HSE06 hybrid DFT predicts that B4 Ga1 P4 Sb1 (Imm2) has a lowest zone-center optical phonon frequency (negative if imaginary) of 103.2 1/cm.

r2SCAN meta-GGA predicts that Au1 Br1 O2 Sr2 (R-3m) has a lowest zone-center optical phonon frequency (negative if imaginary) of 53.23 1/cm, an average high-frequency dielectric constant of 3.662, a n_avg (long-wavelength limit, mean over directions) of 1.914 and an extraordinary minus ordinary refractive index of 0.002.

SevenNet-0 (machine-learned potential) gives Ru5 Si4 Ta1 (P4/mmm) (+0.75% isotropic strain within the (110) plane) a lowest zone-center optical phonon frequency (negative if imaginary) of 44.98 1/cm.

vdW-DF2 predicts that CsRbLi2S2 (P4mm) has a lowest zone-center optical phonon frequency (negative if imaginary) of 61.32 1/cm.